DFT results

| Formula | Symmetry | Case | Functional | Electron affinity (EA) [eV] |
|---|---|---|---|---|
| PbBrI | Pnma | (010) surface, film thickness 11.2 Å | HSE06 | 3.71 |
| Li2TeS3 | P2_1/c | (010) surface, film thickness 5.7 Å | TASK | 3.14 |